According to DFT-PBEsol, antisite disorder in Ru2Al3 (I4/mmm) (S = 0.90, where S = 1 is full order and S = 0 a random alloy, magnetic moments started ferromagnetic) (remark: relaxed without spin) has a typical Ru–Ru NN distance of 3.01 angstrom, a typical nearest-neighbor distance from Ru to Al of 2.50 angstrom and a typical Al–Al NN distance of 2.69 angstrom. According to DFT-PBEsol, structurally amorphous Ru50Ta50 (melt-and-quench method) (remark: a learned potential made the glass) has a characteristic distance from Ru to its nearest Ru neighbour of 2.69 angstrom, a typical distance from Ru to its nearest Ta neighbor of 2.54 angstrom and a characteristic distance from Ta to its nearest Ta neighbour of 2.87 angstrom. According to DFT-PBEsol, randomly placed Ru atoms on Ir sites in iridium (Fm-3m) (concentration of 25.0 per 100 host sites) has a typical Ru–Ru NN distance of 2.66 angstrom, a typical nearest-neighbor distance from Ru to Ir of 2.67 angstrom and a typical Ir–Ir NN distance of 2.68 angstrom.